Formula, Case, Method, Remark, Isotropic hyperfine parameter a for In-115 [MHz], ¹¹⁵In hyperfine interaction along the principal axis of weakest coupling [MHz], Middle eigenvalue of the In-115 hyperfine matrix (ordered by magnitude) [MHz], ¹¹⁵In HFCC (largest-magnitude principal component) [MHz]
amorphous InGaZnO4, "In atom (neighbours O at 2.08, 2.28, 2.31, 2.38 and 2.47 Å; nearest metal Zn at 2.92 Å; 2.24 Å from the defect) with the most spin in its sphere at an O vacancy holding two H (charge +1; as one H on metal and a hydroxyl; the missing O was bonded to 1 In and 2 Ga; nearest metals Ga at 2.0 Å, Ga at 2.2 Å, In at 2.3 Å, Zn at 2.9 Å and Zn at 3.0 Å)", HSE06 on r²SCAN geometries, not checked against measurements; a learned potential made the glass; it may ionize in a larger cell; this method's Ga and In couplings were 30 to 70% too small in two measured radicals; the isotropic part lacks core polarization; this form is never the stable one in HSE06, 6691, 6625, 6628, 6820